Calculated properties

We ran harmonic transition-state theory on RPBE//rev-vdW-DF2 on the reaction Rh(acac)* + O* → Rh(CH3C(O)CHC(CH2)O)* + OH* on Rh(111) (acac: acetylacetonate) (remark: the barrier may be too low, as DFT didn't follow the whole path) and found that its log10 k<sub>fwd</sub> (s⁻¹ per site, unit coverages) at 200 °C is 0.0, its log10 k<sub>fwd</sub> (s⁻¹ per site, unit coverages) at 300 °C is 2.1, its log10 k<sub>fwd</sub> (s⁻¹ per site, unit coverages) at 400 °C is 3.5 and its log10 of the reverse rate constant in s⁻¹ at 300 °C, per site at unit coverages is 3.6.
We ran harmonic transition-state theory on optB88-vdW//rev-vdW-DF2 on CH<sub>3</sub>C(CH)N(a) → CH<sub>3</sub>CN(a) + CH(a) on the molybdenum (110) surface (remark: the same calculation in rev-vdW-DF2 missed its lab check on barriers) and found that its log10 k<sub>fwd</sub> (s⁻¹) at 200 °C is 6.5, its log10 k<sub>fwd</sub> (s⁻¹) at 300 °C is 7.6, its log10 k<sub>fwd</sub> (s⁻¹) at 400 °C is 8.5 and its log10 of the reverse rate constant in s⁻¹ at 300 °C, per site at unit coverages is 1.3.
When CH<sub>2</sub>NH<sub>2</sub>(a) → CH<sub>2</sub>(a) + NH<sub>2</sub>(a) on the ruthenium (0001) surface is calculated with harmonic transition-state theory on RPBE//rev-vdW-DF2, the log10 k<sub>fwd</sub> (s⁻¹) at 200 °C is 3.2, the log10 k<sub>fwd</sub> (s⁻¹) at 300 °C is 5.2, the log10 k<sub>fwd</sub> (s⁻¹) at 400 °C is 6.6 and the log10 of the reverse rate constant in s⁻¹ at 300 °C, per site at unit coverages is 0.6.